DFT results

reaction Mo(CH2CHCH2)Cp(CO)2* → Mo(CH2CHCH2)(CO)2* + (Cp)* on Mo(110) precovered with 11.4 H per nm², simulation cell of 1.75 nm² in the surface plane
functional: harmonic transition-state theory on rev-vdW-DF2
remark: this method missed its lab check on clean surfaces' barriers; an adsorbed state may be short-lived; a lower path may have been missed; only an estimate, as no saddle converged; may be too fast, as any rise to the separated fragments isn't counted; DFT didn't follow the whole path
log10 of the rate constant of the forward reaction in s⁻¹ at 200 °C: -22.9
log10 of the rate constant of the forward reaction in s⁻¹ at 300 °C: -16.4
log10 of the rate constant of the forward reaction in s⁻¹ at 400 °C: -11.9

decomposition of surface-bound CH4 to surface-bound CH3 and hydrogen adatom on Ru(10-15)
functional: harmonic transition-state theory on RPBE//rev-vdW-DF2
log10 of the rate constant of the forward reaction in s⁻¹ at 200 °C: 6.3
log10 of the rate constant of the forward reaction in s⁻¹ at 300 °C: 7.3
log10 of the rate constant of the forward reaction in s⁻¹ at 400 °C: 8.0
300 °C reverse rate constant per site at unit coverages, log10(k/s⁻¹): 4.3
log10 of the reaction probability per gas-surface collision at 300 °C: -7.5

the reaction SiO* → O* + Si* on Rh(211)
functional: harmonic transition-state theory on rev-vdW-DF2
remark: this method missed its lab check on barriers
log10 of the rate constant of the forward reaction in s⁻¹ at 200 °C: -0.9
log10 of the rate constant of the forward reaction in s⁻¹ at 300 °C: 1.5
log10 of the rate constant of the forward reaction in s⁻¹ at 400 °C: 3.2
300 °C reverse rate constant per site at unit coverages, log10(k/s⁻¹): 3.6
log10 of the reaction probability per gas-surface collision at 300 °C: 0.0